First-principles data

DFT-PBE run on Au1 Hf2 in I4/mmm, (001)-plane biaxial strain: +4.5% finished: density of electronic states g(E) within roughly 0.2 eV on either side of the Fermi level = 0.625 states/eV per atom, mean magnitude of the group velocity on the Fermi surface = 3.462 10⁵ m/s, strain energy = 34.86 meV per atom, average of the two in-plane principal stresses (tension taken as positive) = 5.588 GPa
DFT-PBE run on HfGeO4 in I41/a, -1.5% uniaxial strain along [100] (remark: doubtful) finished: mh* (harmonic average over directions) = 1.333 mₑ